DFT results

DFT (PBE) predicts that the (010) surface of HfZr2CN2 (Imm2) (9.2 Å film) has an average distance from each atom to its closest neighbor of 2.209 Å, a film thickness (nucleus to nucleus) of 6.993 Å and a minimum distance between any two atoms of 2.100 Å.
DFT (PBEsol) gives the (11-20) surface of MgZn3O4 (R3m) (6.5 Å film) an average distance from each atom to its closest neighbor of 1.902 Å, a film thickness (nucleus to nucleus) of 4.888 Å and a minimum distance between any two atoms of 1.847 Å.
DFT (PBEsol) gives Bi2GaIn (001) (P-4m2, no. 115) (19.1 Å thick film) an average distance from each atom to its closest neighbor of 2.999 Å, a film thickness (nucleus to nucleus) of 17.98 Å and a minimum distance between any two atoms of 2.949 Å.
DFT (r2SCAN) predicts that the (100) surface of Na2TeO3 (Pma2) (21.2 Å film) has an average distance from each atom to its closest neighbor of 2.027 Å and a film thickness (nucleus to nucleus) of 18.75 Å.
DFT (PBEsol) predicts that Ta4HfC5 (100) (C2/m, no. 12) (4.6 Å thick film) has an average distance from each atom to its closest neighbor of 2.043 Å, a film thickness (nucleus to nucleus) of 3.501 Å and a minimum distance between any two atoms of 1.990 Å.
DFT (PBEsol) gives CdAgLi2 (100) (F-43m, no. 216) (9.2 Å thick film) an average distance from each atom to its closest neighbor of 2.743 Å, a film thickness (nucleus to nucleus) of 7.115 Å and a minimum distance between any two atoms of 2.703 Å.
DFT (PBEsol) predicts that LuKF4 (11-20) (R-3m, no. 166) (3.9 Å thick film) has an average distance from each atom to its closest neighbor of 2.182 Å, a film thickness (nucleus to nucleus) of 2.557 Å and a minimum distance between any two atoms of 2.087 Å.
DFT (r2SCAN) gives IrSi (001) (P2_13, no. 198) (7.1 Å thick film) an average distance from each atom to its closest neighbor of 2.418 Å, a film thickness (nucleus to nucleus) of 5.329 Å and a minimum distance between any two atoms of 2.375 Å.
DFT (PBE) gives Ga2RbCsS4 (100) (C2, no. 5) (14.1 Å thick film) an average distance from each atom to its closest neighbor of 2.585 Å, a film thickness (nucleus to nucleus) of 12.46 Å and a minimum distance between any two atoms of 2.298 Å.
DFT (PBE) gives bcc Fe (111) (Im-3m, no. 229) (5.7 Å thick film) an average distance from each atom to its closest neighbor of 2.406 Å, a film thickness (nucleus to nucleus) of 4.807 Å and a minimum distance between any two atoms of 2.404 Å.
DFT (PBE) predicts that a film, in (101) orientation, of FeNi (approx. thickness 8 Å, Mn instead of the outermost Fe) has an average distance from each atom to its closest neighbor of 2.478 Å, a thickness between the outermost atoms of 6.375 Å and a nearest-neighbor distance between a substituted site and the rest of the film of 2.519 Å.
DFT (PBE) predicts that NiFe5 (11-20) (R-3m, no. 166) (5.8 Å thick film) has an average distance from each atom to its closest neighbor of 2.326 Å, a film thickness (nucleus to nucleus) of 4.644 Å and a minimum distance between any two atoms of 2.283 Å.
DFT (PBE) predicts that δ-SnAu (10-10) (P6_3/mmc, no. 194) (7.6 Å thick film) has an average distance from each atom to its closest neighbor of 2.830 Å, a film thickness (nucleus to nucleus) of 5.861 Å and a minimum distance between any two atoms of 2.828 Å.
DFT (r2SCAN) predicts that Rh3LiNa2O6 (010) (C2/m, no. 12) (9.4 Å thick film) has an average distance from each atom to its closest neighbor of 2.055 Å, a film thickness (nucleus to nucleus) of 7.988 Å and a minimum distance between any two atoms of 1.958 Å.
DFT (PBE) predicts that the (11-20) surface of NbSiC2 (P3m1) (6.4 Å film) has an average distance from each atom to its closest neighbor of 1.902 Å, a film thickness (nucleus to nucleus) of 5.058 Å and a minimum distance between any two atoms of 1.774 Å.
DFT (PBE) predicts that the (110) surface of Cu4Zn (I4/m) (4.1 Å film) has an average distance from each atom to its closest neighbor of 2.481 Å, a film thickness (nucleus to nucleus) of 2.932 Å and a minimum distance between any two atoms of 2.478 Å.
DFT (PBE) predicts that θ-Al2O3 (100) (17.4 Å thick film) has an average distance from each atom to its closest neighbor of 1.808 Å, a film thickness (nucleus to nucleus) of 15.56 Å and a minimum distance between any two atoms of 1.768 Å.
DFT (PBE) predicts that AgNiMn2 (110) (P4/mmm, no. 123) (4.1 Å thick film) has an average distance from each atom to its closest neighbor of 2.522 Å, a film thickness (nucleus to nucleus) of 2.120 Å and a minimum distance between any two atoms of 2.412 Å.
DFT-LDA predicts that BiMn (11-20) (P6_3/mmc, no. 194) (8.3 Å thick film) has an average distance from each atom to its closest neighbor of 2.725 Å, a film thickness (nucleus to nucleus) of 6.372 Å and a minimum distance between any two atoms of 2.722 Å.
DFT (PBEsol) gives ZnK4P2 (11-20) (R-3m, no. 166) (8.4 Å thick film) an average distance from each atom to its closest neighbor of 2.742 Å, a film thickness (nucleus to nucleus) of 5.644 Å and a minimum distance between any two atoms of 2.192 Å.
DFT (PBEsol) predicts that Au2Mn (001) (I4/mmm, no. 139) (4.3 Å thick film) has an average distance from each atom to its closest neighbor of 2.770 Å, a film thickness (nucleus to nucleus) of 2.882 Å and a minimum distance between any two atoms of 2.770 Å.
DFT (PBE) predicts that orthorhombic SnS (010) (Pnma, no. 62) (4.0 Å thick film) has an average distance from each atom to its closest neighbor of 2.557 Å, a film thickness (nucleus to nucleus) of 1.792 Å and a minimum distance between any two atoms of 2.557 Å.
PBE+D3(BJ) gives a freestanding sheet of Bi2ScSbTe6 (Cm, no. 8) (1-layer) an average distance from each atom to its closest neighbor of 2.968 Å, a thickness between the outermost atoms of 7.417 Å, a lattice parameter a of 4.243 Å and a lattice constant b of 7.418 Å.
DFT (PBEsol) gives Ti4ZrN5 (001) (Immm, no. 71) (22.7 Å thick film) an average distance from each atom to its closest neighbor of 2.080 Å, a film thickness (nucleus to nucleus) of 21.17 Å and a minimum distance between any two atoms of 1.969 Å.